{"formula": "monoclinic HfO2", "sg": "No. 14", "case": "F-Zr pair (F(i)–Zr(Hf)), charge -1, atom: Zr with 7 O at 2.07 to 2.36 Å and 1 F at 2.43 Å, part of the defect", "xc": "r2SCAN ΔSCF", "remark": "such values missed their lab check, which had only other elements", "Zr 3d core-level binding energy shift relative to substitutional Zr on the Hf site in charge state 0 [eV]": 0.08, "initial-state contribution to the Zr 3d core-level shift relative to substitutional Zr on the Hf site in charge state 0 [eV]": 0.13, "core-hole screening contribution to the Zr 3d binding-energy shift with respect to substitutional Zr_Hf with charge 0 [eV]": -0.05}
{"formula": "the Σ3 (111)[1-10] symmetric tilt grain boundary in fluorite NiSi2", "case": "pulled along its normal at 0 K with the lateral lattice held, 30-site bicrystal 3.8 Å across at its narrowest with boundaries 16 Å apart, 450 eV cutoff, strain counted from the clean bicrystal's length, tension positive", "xc": "DFT (r2SCAN)", "normal stress σ at a strain of 0% [GPa]": 0.1, "normal stress σ at a strain of 3% [GPa]": 7.3, "normal stress σ at a strain of 6% [GPa]": 12.3, "normal stress σ at a strain of 9% [GPa]": 14.3}
{"formula": "amorphous In2O3", "case": "In atom (bonded to 6 O; 2.92 Å from the defect) at interstitial H (charge -1; as a hydroxyl; nearest metals In at 2.5 Å, In at 2.6 Å, In at 2.7 Å, In at 2.8 Å and In at 2.9 Å)", "xc": "DFT (r2SCAN)", "remark": "not checked against measurements; a learned potential made the glass; it may ionize in a larger cell; metals trap two of the electrons, and in HSE06 such forms are almost never as stable as charge +1; includes a lasting rearrangement of the glass; without the cell's charged background, about 0.2 eV higher per unit of positive charge; with the core hole its sign may differ", "initial-state In 1s core-level binding energy shift relative to the In average in the defect-free film [eV]": -0.12, "initial-state In 1s core-level binding energy shift relative to the same atom in the defect-free structure [eV]": 0.13}
{"formula": "GeTe", "sg": "R3m", "case": "polar rhombohedral structure, in shear on (10-11) along [-12-10], other stresses relaxed", "xc": "DFT (r2SCAN)", "τ_true(γ = 5.7%) [GPa]": 2.04}